| compound | space group | method | hole mass (harmonic mean over directions) [m_e] |
|---|---|---|---|
| Ga4AlN5 | R3m | optB88-vdW | 0.409 |